DFT (r2SCAN) gives an Pt atom occupying an Ti site in amorphous TiSi (unweighted average over sites) (remark: not checked against measurements; a learned potential made the glass; sites were chosen for an easy hop of the host's atom) a vacancy exchange barrier with a neighboring Ti vacancy of 0.64 eV.

DFT (PBEsol) gives the band of the rock of NH2 bonded to Ga (2 modes per cell) at the reacting site before the step N-H* + SiMe3(NMe2) → N-SiMe3* + HNMe2 on GaN(10-10) with 1 ML NH2 atop surface Ga and 1 ML H atop surface N (one per site) (1.0 nm² surface cell) (remark: not checked against measurements) a surface-normal component of the infrared intensity per cell of 0.7 km/mol.

PBEsol + harmonic transition-state theory on rescaled r2SCAN geometries and vibrations gives F migration by the interstitial mechanism in Os (P63/mmc) (in the slowest direction, within the (001) plane) (remark: not checked against measurements; most of the impurity would be trapped at vacancies, so a measured diffusivity would be lower; reaching this path from the most stable site may cost more) a log₁₀ D (D in m²/s) at 100 °C of -23.5, a log₁₀ D (D in m²/s) at 400 °C of -15.9, a log₁₀ D (D in m²/s) at 800 °C of -12.3, a diffusion E_a (local Arrhenius slope, 400 °C) of 1.28 eV and a base-10 logarithm of the Arrhenius prefactor for diffusion in m²/s at 400 °C of -6.3.

r2SCAN + T-matrix predicts that Al-site As (AsAl) in B3 AlP (charge state q = 0) (remark: not checked against measurements) has a lowest phonon resonance frequency (sharp or broad resonance) in the scattering phase shifts of 2.6 THz.

a mean-field microkinetic model on RPBE//rev-vdW-DF2 (worse than guessing on published processes) predicts that thermal ALD of HfSi on Si-terminated HfSi(210) (axes b < c < a) from Hf(N(CH3)2)3Cp, then Si3H8 (doses: 10 Pa for 2 s then 100 Pa for 10 s, with 5 s purges) (remark: this model missed its lab check; the model has no sink for the precursor's carbon, so any that stays limits growth; no growth of HfSi; that may be false, as this functional puts deposition too far uphill) has a net number of Hf atoms deposited per unit area per cycle at 400 °C of 0.00 atoms/nm² and a net number of Si atoms deposited per unit area per cycle at 400 °C of 0.00 atoms/nm².

DFT (PBEsol) predicts that HfO2 (Pbcn, SG 60) with indium at 6.25% of cation sites, charge neutrality being kept by oxygen vacancies at 1.56% of oxygen sites (ε_xx = ε_yy = 0% referred to the polar phase's (001) plane, this phase's own lowest-energy orientation, one SQS realization, Hf30In2O63) (remark: not checked against measurements) has an energy relative to the polar orthorhombic Pca2_1 film of 83.3 meV per formula unit.

LAK on r2SCAN geometries predicts that an O atom (bonded to 1 Ga and 3 Zn; 3.01 Å from the defect) at an O vacancy (charge +2; the missing O was bonded to 2 Ga and 2 Zn; nearest metals Ga at 1.8 Å, Ga at 2.0 Å, Zn at 2.1 Å, Zn at 2.6 Å and Zn at 3.4 Å) in a-GaZnO (Ga:Zn = 1:1) (remark: such values missed their lab check; a learned potential made the glass) has a nuclear quadrupole coupling constant C_Q of ¹⁷O of 2.70 MHz.

DFT (r2SCAN) gives an In atom (bonded to 5 O; 3.72 Å from the defect) at an O vacancy (charge +2; the missing O was bonded to 3 In; nearest metals In at 1.9 Å, In at 2.1 Å, In at 3.0 Å, In at 3.6 Å and In at 3.7 Å) in amorphous In-Zn oxide (In:Zn = 5:1) (remark: such values missed their lab check, which had only other elements; a learned potential made the glass; includes a lasting rearrangement of the glass) a QCC C_Q for In-115 of 144 MHz and a quadrupole asymmetry parameter η of 0.80.

HSE06 on r2SCAN geometries gives an O atom (bonded to 1 In and 3 Ga; 2.41 Å from the defect) at an O vacancy (charge +2; the missing O was bonded to 1 In and 2 Ga; nearest metals Ga at 2.1 Å, Ga at 2.2 Å, In at 2.8 Å, In at 3.4 Å and In at 3.5 Å) in a-InGaZnO (In:Ga:Zn = 3:1:1) (remark: such values missed their lab check; a learned potential made the glass) a nuclear quadrupole coupling constant C_Q of ¹⁷O of -3.37 MHz.

RPBE on r2SCAN geometries gives an extra Pd atom in amorphous Ti38B25N37 (relaxed from the largest voids, mean over sites) (remark: not checked against measurements; a learned potential made the glass) a formation energy in the Pd-rich limit (bulk Pd reference) of 0.82 eV.

DD-r2SCAN gives As on Si's site next to interstitial H in 4H-SiC (P63mc) (on the hexagonal site of Si, net spin 0 μB at charge +2 and 1 μB at charge +1, in a metastable form at charge +1) (remark: one charge is never the lowest (negative U); the pair isn't bound at some charges; one vibration describes it poorly; such barriers missed their lab check, and real ones can be far lower) a classical hole-capture energy barrier from the crossing of the configuration-coordinate curves, initial charge +1 of 0.09 eV.

LAK on r2SCAN geometries gives a Ga atom (bonded to 4 O; 3.98 Å from the defect) at an O vacancy holding one H (charge +1; as H on metal; the missing O was bonded to 1 In and 2 Zn; nearest metals Zn at 1.9 Å, Zn at 1.9 Å, In at 2.8 Å, Ga at 3.2 Å and Ga at 3.4 Å) in amorphous In-Ga-Zn oxide (In:Ga:Zn = 1:1:2) (remark: such values missed their lab check; a learned potential made the glass) a ⁷¹Ga C_Q of 11.9 MHz.